DFT results

Q: What does LAK ΔSCF on r²SCAN geometries give for an In atom (neighbours O at 2.00, 2.01, 2.03 and 2.09 Å; nearest metal Zn at 3.04 Å; 1.96 Å from the defect) at an O vacancy (charge +2; the missing O was bonded to 2 In and 1 Zn; nearest metals In at 2.0 Å, In at 2.1 Å, Zn at 2.8 Å, Zn at 3.5 Å and Ga at 3.6 Å) in InGaZnO4 in the amorphous phase (remark: not checked against measurements; a learned potential made the glass; includes a lasting rearrangement of the glass; without the cell's charged background, about 0.2 eV higher per unit of positive charge)?
A: The core-level In 3d binding-energy shift (relative to its element's mean in the defect-free film) is 0.39 eV.

Q: What does r²SCAN+rVV10 give for the reaction O-H* + Ru(tmm)(CO)3 → O-Ru(CO)3(tmm·H)* (Ru(tmm)(CO)3 = tricarbonyl(trimethylenemethane)ruthenium) on a-SiO2 (4.1 OH/nm²) (1.45 nm² cell) (remark: one patch of a glass that a learned potential made; the reference surface relaxed to a lower form; the slab has a lower form)?
A: The length of the new H-C bond in the product is 1.09 Å and the length of the new Ru-O bond in the product is 2.13 Å.